PBEsol ΔSCF on r2SCAN geometries predicts that the mean line of the regular N atoms inside the electrode in a stack of HfO$_2$ (amorphous) contacted on both sides by TiN(001) (remark: one small model of the interface; the stack has a lower, rebuilt form) has a N 1s XPS peak position in binding energy (E$_F$ = 0, calibrated to one measured peak) of 397.36 eV.

optB88-vdW on rev-vdW-DF2 geometries predicts that an ordered monolayer of the carboxylic acid C11H5F17O2 (R-COOH → RCOO* + ½ H2, R = 1H,1H,2H,2H-perfluorodecyl) on clean TiN(100) (packing density 3.2 molecules/nm², 2 per supercell) (remark: not checked against measurements) has a ΔE$_{rxn}$ per molecule (vs uncoated surface + gas, negative if favourable) of -3.47 eV.

PBEsol on HSE06 geometries predicts that an O interstitial defect neighboring an O interstitial defect (O$_\text{i}$–O$_\text{i}$) in β-trisilicon tetranitride (charge -1, spin 1/2, about C1 symmetry, nucleus: Si with 4 N at 1.72 to 1.75 Å, 2.65 Å from the atom with the most spin) has a net spin within the atom's Voronoi cell of 0.017 electrons.

optB88-vdW//rev-vdW-DF2 predicts that the reaction Zn(C2H5)F* → ZnF* + C2H5* on Ru(0001) (remark: this method puts whole depositions too far uphill) has a reaction energy at infinite separation of the adsorbed species of -0.45 eV.